Computed values

layered hexagonal AlN (layers constrained to be planar) co-doped with 8.33% Hf on the cation sublattice and 8.33% C on the anion sublattice, 0 GPa, Al44Hf4C4N44 quasirandom supercell, single configuration / r²SCAN+rVV10 / effective CN of C 4.8 / mean bond distance of C to its bonded neighbours 2.003 Å
rock salt AlN with Ti on 4.17% of the cation sites and C on 4.17% of the anion sites, stress-free, one quasi-random Al46Ti2C2N46 cell / r²SCAN+rVV10 / effective CN of C 5.9 / mean bond distance of C to its bonded neighbours 2.020 Å
wurtzite AlN with C on 4.17% of the anion sites and O on 4.17% of the anion sites, stress-free, Al48C2N44O2 cell / r²SCAN+rVV10 / effective CN of C 4.0 / mean bond distance of C to its bonded neighbours 1.893 Å
HfO2 in the antipolar Pbca structure with a cation-site C doping level of 3.12%, 0 GPa, Hf31CO64 quasirandom supercell, single configuration / r²SCAN+rVV10 / effective CN of C 3.0 / mean bond distance of C to its bonded neighbours 1.289 Å / effective CN of Hf 6.8 / mean bond distance of Hf to its bonded neighbours 2.131 Å / effective CN of O 3.3 / mean bond distance of O to its bonded neighbours 2.088 Å